NiZr$_{4}$S$_{8}$ (space group #12) | r²SCAN | Ni 3d electron count per atom (filled states): 8.7 | centroid of the occupied Ni 3d PDOS (E$_{F}$ = 0): -2.06 eV | Zr 4d electron count per atom (filled states): 2.7 | S 3p electron count per atom (filled states): 4.6 | centroid of the occupied S 3p PDOS (E$_{F}$ = 0): -3.96 eV
NbMnSi (space group #189) | r²SCAN | Nb 4d electron count per atom (filled states): 4.5 | centroid of the occupied Nb 4d PDOS (E$_{F}$ = 0): -2.44 eV | Mn 3d electron count per atom (filled states): 5.8 | centroid of the occupied Mn 3d PDOS (E$_{F}$ = 0): -2.39 eV | Si 3p electron count per atom (filled states): 3.0 | centroid of the occupied Si 3p PDOS (E$_{F}$ = 0): -3.64 eV